Simulation summary

- Bi6Se2Te7 [C2/m]: rev-vdW-DF2 directionally averaged hole effective mass (harmonic mean) 0.113 m0
- ordered Sn1.5Si1.5N4 [P-6]: GLLB-SC (remark: doubtful) directionally averaged hole effective mass (harmonic mean) 1.626 m0
- ordered W0.25Mo0.75S2 [P63/mmc]: GFN1-xTB (tight binding) (remark: doubtful: it relaxed to a cell whose proportions differ from the given one's by over 8%) directionally averaged hole effective mass (harmonic mean) 0.920 m0, arithmetic mean of the Voigt and Reuss shear moduli 27.83 GPa, Young's modulus (Voigt–Reuss–Hill average) 71.51 GPa, highest zone-center phonon frequency of the computed cell 421.9 cm⁻¹, ΔE relative to the Pmm2 configuration -0.285 meV per atom, Poisson's ratio (Voigt–Reuss–Hill average) 0.285
- ZrSn3S8, nanosheet, -1.2% in-plane biaxial strain: DFT-r2SCAN directionally averaged hole effective mass (harmonic mean) 0.379 m0, energy relative to the unstrained structure 3.605 meV per atom, average in-plane stress σ2D (+ tensile, − compressive) -1.198 N/m
- Sn2SbS2Br3 [Cmc21]: rev-vdW-DF2 directionally averaged hole effective mass (harmonic mean) 1.902 m0
- Li4GeCO6 [C2]: mBJ directionally averaged hole effective mass (harmonic mean) 2.708 m0
- Ba2ScTaO6 [Pmm2]: DFT-PBE (remark: doubtful) directionally averaged hole effective mass (harmonic mean) 1.702 m0
- ordered AlP0.25As0.75 [Pmm2], -2.4% isotropic strain within the (001) plane: PBEsol+D3(BJ) (remark: doubtful) directionally averaged hole effective mass (harmonic mean) 0.400 m0
- 10H-zinc sulfide: DFT-PBEsol directionally averaged hole effective mass (harmonic mean) 0.389 m0; vs observed: ZnS (phase not stated): hole mass 0.58 m_e (300 K, zincblende and wurtzite not distinguished)
- ordered In0.2Ga0.4Al0.4P [R3m], lattice parameters set to InGa2Al2As5 values: DFT-PBEsol directionally averaged hole effective mass (harmonic mean) 0.214 m0
- HfZrS4, sheet, +2.4% uniaxial strain along a shortest lattice vector, other dimensions held: DFT (LDA) directionally averaged hole effective mass (harmonic mean) 0.239 m0
- ordered Cd0.5Zn0.5S [P3m1], +2% isotropic strain within the (0001) plane: DFT (LDA) directionally averaged hole effective mass (harmonic mean) 0.336 m0
- Bi2ScAlO6 [P-6m2]: AM05 directionally averaged hole effective mass (harmonic mean) 1.408 m0
- Pb2CaMoO6 [Fm-3m]: revTPSS (remark: doubtful) directionally averaged hole effective mass (harmonic mean) 1.887 m0
- ScBN2 [P3m1], lattice parameters set to InBN2 values: LAK directionally averaged hole effective mass (harmonic mean) 0.979 m0
- paraelectric lithium niobate, under 3 GPa pressure: DFT-PBEsol (remark: doubtful) directionally averaged hole effective mass (harmonic mean) 1.723 m0
- ordered Ge0.1Si0.9 [Imm2]: GFN1-xTB (tight binding) directionally averaged hole effective mass (harmonic mean) 0.284 m0
- ordered Sn0.5Ge0.5O2 [P321], under 0.5 GPa pressure: DFT-r2SCAN (remark: doubtful: two programs disagree under PBEsol) directionally averaged hole effective mass (harmonic mean) 1.440 m0
- ordered W0.5Mo0.5Te1.25S0.25Se0.5 [Cm]: SCAN directionally averaged hole effective mass (harmonic mean) 1.478 m0
- BaPbHf2O6 [P4/mmm], -2.4% isotropic strain within the (001) plane: vdW-DF (remark: doubtful) directionally averaged hole effective mass (harmonic mean) 0.532 m0
- BaPbTi2O6 [Pmm2], lattice parameters set to BaPbZr2O6 values: DFT-PBEsol directionally averaged hole effective mass (harmonic mean) 1.241 m0
- aluminum niobate [Cmmm], +1% isotropic strain within the (001) plane: DFT-PBE directionally averaged hole effective mass (harmonic mean) 1.769 m0, energy relative to the unstrained structure 2.287 meV per atom, mean in-plane stress σ∥ (positive = tensile) 3.770 GPa
- bismuth selenobromide [Pnma], lattice parameters set to BiSeI values: DFT-r2SCAN directionally averaged hole effective mass (harmonic mean) 1.010 m0
- LiNbS3 [R-3], [1-100] axis strained uniaxially by +0.75%: DFT-PBEsol directionally averaged hole effective mass (harmonic mean) 0.809 m0, energy relative to the unstrained structure 0.201 meV per atom, applied uniaxial stress (σ > 0 for tension) 0.534 GPa
- Zn6Te5S [P31m]: DFT-r2SCAN directionally averaged hole effective mass (harmonic mean) 0.293 m0
- ordered W0.5Mo0.5S1.5Se0.5 [R3m], -1.5% isotropic strain within the (0001) plane: GFN1-xTB (tight binding) directionally averaged hole effective mass (harmonic mean) 1.277 m0
- ordered Mg0.5Zn0.5Zr2O5 [Amm2]: DFT-PBEsol directionally averaged hole effective mass (harmonic mean) 3.160 m0
- scandium niobate [Cmmm]: DFT-PBE directionally averaged hole effective mass (harmonic mean) 2.172 m0
- BeCd2O3 [Imm2]: DFT-PBE directionally averaged hole effective mass (harmonic mean) 0.343 m0
- ordered Ca0.5Sr0.5ZrO3 [Amm2]: DFT-PBEsol (remark: doubtful) directionally averaged hole effective mass (harmonic mean) 1.681 m0
- ordered W0.75Mo0.25SeTe0.75S0.25 [Pm]: PBE+D3(BJ) directionally averaged hole effective mass (harmonic mean) 1.112 m0
- ordered Ge0.5Si0.5O2 [Cc], -2.4% isotropic strain within the (001) plane: DFT (LDA) (remark: doubtful) directionally averaged hole effective mass (harmonic mean) 3.838 m0